Calculated properties

## tetragonal Ag$_{2}$Se$_{4}$SiZn (I-4, No. 82), silicon vacancy (V$_{\mathrm{Si}}$), at the defect's most favorable μ limit
r²SCAN with HSE06 band edges results
remark: further charges may be stable
ΔE$_{f}$(q = -4) with the Fermi energy at the VBM: 8.52 eV

## monoclinic AsCd$_{2}$Cl$_{2}$ (P2$_{1}$/c, No. 14), substitutional oxygen impurity at the chlorine site (O$_{\mathrm{Cl}}$), 4e (0.42, 0.2, 0.92), under optimal growth conditions for forming this defect
r²SCAN+rVV10 with HSE06 band edges results
ΔE$_{f}$(q = 0) with the Fermi energy at the VBM: 1.28 eV
ΔE$_{f}$(q = -1) with the Fermi energy at the VBM: 1.31 eV

## triclinic Ge$_{2}$Lu$_{2}$O$_{7}$ (P-1, No. 2), hydrogen interstitial (H$_{\mathrm{i}}$), at the defect's most favorable μ limit
r²SCAN with HSE06 band edges results
ΔE$_{f}$(q = +1) with the Fermi energy at the VBM: -2.22 eV
ΔE$_{f}$(q = -1) with the Fermi energy at the VBM: 5.07 eV

## Lu3B5O12 (Pmna), Cl on O's site, site 4h at 0 0.24 0.07, in the growth that favours it most
r²SCAN with HSE06 band edges results
ΔE$_{f}$(q = +1) with the Fermi energy at the VBM: -1.12 eV
ΔE$_{f}$(q = -1) with the Fermi energy at the VBM: 10.55 eV

## Sn2As2Te5 (P-3m1), Te vacancy, site 2d at 1/3 2/3 0.42, in the growth that favours it most
r²SCAN+rVV10 with HSE06 band edges results
remark: further charges may be stable
ΔE$_{f}$(q = +2) with the Fermi energy at the VBM: 1.02 eV
ΔE$_{f}$(q = +1) with the Fermi energy at the VBM: 1.21 eV
ΔE$_{f}$(q = 0) with the Fermi energy at the VBM: 1.18 eV

## tetragonal CdHg$_{2}$S$_{4}$Zn (I-42m, No. 121), cadmium vacancy (V$_{\mathrm{Cd}}$), at the defect's most favorable μ limit
r²SCAN with HSE06 band edges results
ΔE$_{f}$(q = +4) with the Fermi energy at the VBM: -0.04 eV
ΔE$_{f}$(q = +3) with the Fermi energy at the VBM: 0.42 eV
ΔE$_{f}$(q = +2) with the Fermi energy at the VBM: 0.56 eV
ΔE$_{f}$(q = 0) with the Fermi energy at the VBM: 1.83 eV
ΔE$_{f}$(q = -2) with the Fermi energy at the VBM: 3.21 eV

## tetragonal Ag$_{2}$BeS$_{4}$Si (I-4, No. 82), sulfur-on-silicon antisite (S$_{\mathrm{Si}}$), at the defect's most favorable μ limit
r²SCAN with HSE06 band edges results
ΔE$_{f}$(q = +2) with the Fermi energy at the VBM: 1.38 eV
ΔE$_{f}$(q = +1) with the Fermi energy at the VBM: 1.62 eV
ΔE$_{f}$(q = 0) with the Fermi energy at the VBM: 2.59 eV
ΔE$_{f}$(q = -1) with the Fermi energy at the VBM: 4.12 eV
ΔE$_{f}$(q = -2) with the Fermi energy at the VBM: 6.01 eV
ΔE$_{f}$(q = -3) with the Fermi energy at the VBM: 8.96 eV

## monoclinic H$_{3}$KO$_{8}$Se$_{2}$ (P2$_{1}$/c, No. 14), substitutional barium impurity at the potassium site (Ba$_{\mathrm{K}}$), host decomposition products as atomic reservoirs
r²SCAN with HSE06 band edges results
remark: further charges may be stable
ΔE$_{f}$(q = +1) with the Fermi energy at the VBM: -2.01 eV